According to MEAM (force field), MnCoFe5Ni (#123) has an elastic constant C44 of 118.0 GPa and a highest zone-centre vibration of the computed cell of 285.7 cm⁻¹. According to GGA-PBE, ordered Mg0.5Zn0.5O (#115) has an elastic constant C44 of 70.54 GPa, a Poisson's ratio (Hill average) of 0.339, a longitudinal speed of sound in a polycrystal of 6.597 km/s, a transverse speed of sound in a polycrystal of 3.258 km/s and an elastic Debye temperature of 472.4 K. According to EAM (force field), TiMoW2Fe8 (P3m1) has an elastic constant C44 of 80.64 GPa, a highest zone-centre vibration of the computed cell of 434.7 cm⁻¹ and an energy of mixing from TiMo3Fe8 and TiW3Fe8 in the P3m1 structure of 17.39 meV/atom. At the MACE-MPA-0 (machine-learned potential) level, CaMg9Fe2 (#191) shows an elastic constant C44 of 18.81 GPa, a highest zone-centre vibration of the computed cell of 251.2 cm⁻¹, a Poisson's ratio (Hill average) of 0.261, a longitudinal speed of sound in a polycrystal of 5.116 km/s, a transverse speed of sound in a polycrystal of 2.908 km/s and an elastic Debye temperature of 345.9 K. At the GGA-PBE level, GaAlAsSb (#156) (remark: doubtful) shows an elastic constant C44 of 26.13 GPa, a Poisson's ratio (Hill average) of 0.283 and a Vickers hardness (empirical estimate) of 4.089 GPa. At the MACE-MPA-0 (machine-learned potential) level, ordered Sn0.5Ge0.25Si0.25 (#160) shows an elastic constant C44 of 15.40 GPa, a Poisson's ratio (Hill average) of 0.354, a Vickers hardness (empirical estimate) of 2.373 GPa, a longitudinal speed of sound in a polycrystal of 3.743 km/s, a transverse speed of sound in a polycrystal of 1.779 km/s and an elastic Debye temperature of 195.6 K. According to MACE-MPA-0+D3(BJ) (machine-learned potential), In4Ga4SSe7 (#156) has an elastic constant C44 of 11.49 GPa and a Poisson's ratio (Hill average) of 0.269. At the PET-MAD-S 1.6+D3(BJ) (machine-learned potential) level, ordered ZnSe0.4Te0.6 (#160) shows an elastic constant C44 of 24.22 GPa, a Poisson's ratio (Hill average) of 0.285, a longitudinal speed of sound in a polycrystal of 3.997 km/s, a transverse speed of sound in a polycrystal of 2.193 km/s and an elastic Debye temperature of 246.7 K.